First-principles data

Q: What does PBEsol ΔSCF on r²SCAN+rVV10 geometries give for a surface O atom (bonded to 3 In; 0.6 Å below the surface's top heavy atom; one of 9 alike) of fluorinated (111) surface of cubic bixbyite In2O3 with 3.4 bridging F atoms per nm² (remark: its lab check passed, but had no case like this)?
A: The core-level O 1s binding energy (from the vacuum level, calibrated to one measured line) is 535.45 eV and the core-level O 1s binding-energy shift (relative to the substrate's own line) is -0.13 eV.

Task: estimate the RPBE ΔSCF on r²SCAN+rVV10 geometries result for an O atom (bonded to C; one of 4 alike) of intact adsorbed Mo(CO)6 on Ir(111), with a quarter layer of O in fcc hollows (2×2) (coverage 0.98 per nm²) (remark: its lab check passed, but had no case like this; partly dissociated, with a bond stretched by over 18%; at best metastable, as a reacted form is lower; a bond of the surface opens).
Answer: core-level O 1s binding energy (from the Fermi level, calibrated to one measured line) 532.46 eV

Q: What does PBEsol ΔSCF on r²SCAN+rVV10 geometries give for an O atom (in C5HF6O2; bonded to C) of reacted hexafluoroacetylacetone (enol) (split into C5HF6O2 (on Si) and H (on O)) on amorphous SiO2 after drying, with 1.4 free OH/nm² and exposed, strained Si centers (coverage 0.69 per nm²) (remark: its lab check passed, but had no case like this; one small patch, and a learned potential made the glass; the surface is metastable, as it has a lower form; other products may be lower)?
A: The core-level O 1s binding energy (from the vacuum level of the adsorbate-free surface, calibrated to one measured line) is 537.84 eV and the core-level O 1s binding-energy shift (relative to the substrate's own line) is -0.34 eV.

Task: estimate the RPBE ΔSCF on r²SCAN+rVV10 geometries result for an O atom (in C4H10AlO; bonded to C and Al, and to Ru of the surface) of reacted AlMe2(OiPr) (split into C4H10AlO (on Ru) and CH3 (on Ru)) on clean Ru(0001) (coverage 0.99 per nm²) (remark: its lab check passed, but had no case like this; other products may be lower).
Answer: core-level O 1s binding energy (from the Fermi level, calibrated to one measured line) 531.12 eV

Task: estimate the r²SCAN ΔSCF result for an O atom (bonded to 2 Hf at 1.95 to 1.96 Å with an angle of 141°; 4.5 Å into the amorphous HfO2 from the electrode's outer plane) in a stack of amorphous HfO2 capacitor with TiN(001) electrodes and 5.2 excess O atoms per nm² (remark: atoms' shifts narrowly missed their lab check; one small model of the interface; the stack has a lower, rebuilt form; the oxide's binding energies are probably too high).
Answer: core-level O 1s binding energy (from the Fermi level, calibrated to one measured line) 529.43 eV

Task: estimate the HSE06 ΔSCF on r²SCAN+rVV10 geometries result for an O atom (bonded to C and Cu; one of 2 alike) of gaseous (hexafluoroacetylacetonato)(vinyltrimethylsilane)copper (Cu(hfac)(vtms)) (isolated molecule) (remark: its lab check passed, but lacked some of these elements).
Answer: core-level O 1s binding energy (from the vacuum level, calibrated to one measured line) 538.04 eV and core-level O 1s binding-energy shift (relative to O bonded to 2 H in gaseous H2O) -1.86 eV

Q: What does PBEsol ΔSCF on r²SCAN+rVV10 geometries give for a surface O atom (bonded to Hf, and to Hf of the adsorbate; accepting an H bond from O; level with the adsorbate-free surface's top heavy atom) beside the adsorbed product of the step O-Hf(NMe2)3* → O-HfH(NMe2)2* + MeN=CH2 (earlier: Hf(NMe2)4 binds at O-H and loses NMe2 as HNMe2) on hydroxylated (-111) surface of monoclinic HfO2 with 2.3 terminal and 2.3 bridging OH groups per nm² (coverage 0.76 per nm²) (remark: its lab check passed, but had no case like this; the product may have lower forms)?
A: The core-level O 1s binding energy (from the vacuum level of the adsorbate-free surface, calibrated to one measured line) is 535.27 eV and the core-level O 1s binding-energy shift (relative to the substrate's own line) is -0.08 eV.

Q: What does PBEsol ΔSCF on r²SCAN+rVV10 geometries give for a surface O atom (bonded to 3 Mo, and to Hf of the adsorbate; 0.2 Å above the adsorbate-free surface's top heavy atom; one of 2 alike) beside reacted HfCp2Me2 (split into C11H13Hf (on O) and CH3 (on Mo)) on 0.5 ML O(3-fold hollow)/Mo(110)-(2×1) (coverage 0.89 per nm²) (remark: its lab check passed, but had no case like this; other products may be lower)?
A: The core-level O 1s binding energy (from the Fermi level, calibrated to one measured line) is 530.80 eV.

Q: What does r²SCAN ΔSCF on r²SCAN+rVV10 geometries give for an O atom (bonded to C, and to Al of the surface) of intact adsorbed COS on bare (110) face of RuAl (coverage 1.00 per nm²) (remark: its lab check passed, but had no case like this; at best metastable, as a reacted form is lower)?
A: The core-level O 1s binding energy (from the Fermi level, calibrated to one measured line) is 530.35 eV.

Q: What does r²SCAN ΔSCF on r²SCAN+rVV10 geometries give for a surface O atom (bonded to 2 Al; 1.2 Å below the surface's top heavy atom; one of 4 alike) of bare amorphous Al2O3 (remark: one small patch, and a learned potential made the glass)?
A: The core-level O 1s binding energy (from the vacuum level, calibrated to one measured line) is 535.84 eV, the core-level O 1s binding-energy shift (relative to the substrate's own line) is -1.03 eV, the initial-state part of the O 1s shift (relative to the substrate's own line) is -1.14 eV and the final-state (screening) part of the O 1s shift (relative to the substrate's own line) is 0.11 eV.

Q: What does HSE06 ΔSCF on r²SCAN+rVV10 geometries give for a surface O atom (bonded to 3 Mg, and to Mg of the adsorbate; 0.1 Å above the adsorbate-free surface's top heavy atom; one of 2 alike) beside the adsorbed product of the step O-H* + O-Mg(C5H5)* → (O)2Mg* + CpH (earlier: MgCp2 binds at O-H and loses Cp as CpH) on hydroxylated MgO(111), with 13.1 bridging OH per nm² (coverage 1.09 per nm²) (remark: its lab check passed, but had no case like this; the product may have lower forms)?
A: The core-level O 1s binding energy (from the vacuum level of the adsorbate-free surface, calibrated to one measured line) is 531.55 eV and the core-level O 1s binding-energy shift (relative to the substrate's own line) is -0.53 eV.

Task: estimate the r²SCAN ΔSCF on r²SCAN+rVV10 geometries result for an O atom (bonded to Mo, and to Al of the surface) of intact adsorbed MoOCl4 on bare NiAl(110) (coverage 1.08 per nm²) (remark: its lab check passed, but had no case like this; may be in another magnetic state; at best metastable, as a reacted form is lower).
Answer: core-level O 1s binding energy (from the Fermi level, calibrated to one measured line) 529.41 eV

Q: What does PBEsol ΔSCF on r²SCAN+rVV10 geometries give for an O atom (in H2O; bonded to 2 H, and to Rh of the surface) of reacted H2O2 (split into O (on Rh) and H2O (on Rh)) on clean Rh(111) (coverage 1.01 per nm²) (remark: other products may be lower)?
A: The core-level O 1s binding energy (from the Fermi level, calibrated to one measured line) is 533.01 eV.

Q: What does r²SCAN ΔSCF give for an O atom (bonded to 2 Hf at 1.88 to 2.03 Å with an angle of 114°; 3.6 Å into the amorphous HfO2 from the electrode's outer plane) in a stack of amorphous HfO2 between W(110) electrodes (remark: atoms' shifts narrowly missed their lab check; one small model of the interface; the stack has a lower, rebuilt form; the oxide's binding energies are probably too high)?
A: The core-level O 1s binding energy (from the Fermi level, calibrated to one measured line) is 530.50 eV.

Q: What does r²SCAN ΔSCF on r²SCAN+rVV10 geometries give for an O atom (bonded to C, and to Zn of the surface) of intact adsorbed dicobalt hexacarbonyl tert-butylacetylene on pristine surface of amorphous InGaZnO4 (coverage 0.86 per nm²) (remark: its lab check passed, but had no case like this; one small patch, and a learned potential made the glass)?
A: The core-level O 1s binding energy (from the vacuum level of the adsorbate-free surface, calibrated to one measured line) is 539.68 eV, the core-level O 1s binding-energy shift (relative to the substrate's own line) is 3.65 eV, the initial-state part of the O 1s shift (relative to the substrate's own line) is 3.06 eV and the final-state (screening) part of the O 1s shift (relative to the substrate's own line) is 0.59 eV.

Q: What does PBEsol ΔSCF on r²SCAN+rVV10 geometries give for a surface O atom (bonded to 3 Zn, and to Si of the adsorbate; 0.2 Å above the adsorbate-free surface's top heavy atom) beside the adsorbed product of the step SiMe3(NMe2) → SiMe3* + NMe2* on unfunctionalized (10-10) face of ZnO in the wurtzite structure (coverage 0.75 per nm²) (remark: its lab check passed, but had no case like this; the product may have lower forms)?
A: The core-level O 1s binding energy (from the vacuum level of the adsorbate-free surface, calibrated to one measured line) is 536.58 eV and the core-level O 1s binding-energy shift (relative to the substrate's own line) is 0.96 eV.